According to r²SCAN+rVV10, monoclinic SnGeTe3 (space group P2_1/c, no. 14) has a calculated electronic band gap of 0.47 eV. According to hybrid DFT (HSE06), a random alloy of Ga0.65Sc0.35TaO4 (space group P2/c) has a calculated electronic band gap of 5.22 eV. According to DFT (r2SCAN), V3Te (space group Pm-3n) has a calculated electronic band gap of 0.00 eV. At the hybrid DFT (HSE06) level, a random mixed crystal of Bi3SbGeTe7 (space group P-3m1, no. 164) shows a calculated electronic band gap of 0.86 eV.